Simulation summary

| Formula | Space group | Case | Functional | Remark | Result |
|---|---|---|---|---|---|
| ScGaAl₃As₅ | Imm2, No. 44 | - | DFT-PBEsol | without LO-TO splitting | ω_max(Γ) 378 cm⁻¹ |
| W₃Cr | Pm-3n, No. 223 | - | DFT-PBEsol | - | cell volume per atom 14.8 Å3/atom |
| TiRuCoGa | F-43m, No. 216 | at a pressure of 4 GPa | hybrid DFT (HSE06) | - | cell volume per atom 12.7 Å3/atom |
| Cd₃ZnO₄ | P-43m, No. 215 | (110)-plane biaxial strain: +1%, cell clamped out of plane | hybrid DFT (HSE06) | - | lowest zone-center optical phonon frequency (negative if imaginary) 85.75 cm⁻¹ |
| ZrTiSi₂ | Pmn2₁, No. 31 | - | DFT (LDA) | doubtful: it includes the strain energy of another functional's geometry | ΔHf -0.91 eV atom⁻¹ |
| Ag₂CdGeTe₂Se₂ | C2, No. 5 | (100)-plane biaxial strain: +1.5%, cell clamped out of plane | evGW0@r2SCAN | - | theoretical Eg (direct) 0.474 eV |
| NaGaSe₂ | I-42d, No. 122 | - | DFT-PBEsol | - | low-frequency dielectric constant 9.5 |
| ScCo₃Al₂ | P4/mmm, No. 123 | - | SevenNet-0 (machine-learned potential) | - | elastic stiffness coefficient c44 102.5 GPa; polycrystalline Poisson's ratio ν (Hill average) 0.340; polycrystalline longitudinal sound velocity 6.724 km s⁻¹; shear sound speed (polycrystalline) 3.310 km s⁻¹; Debye temperature (elastic) 471.5 K |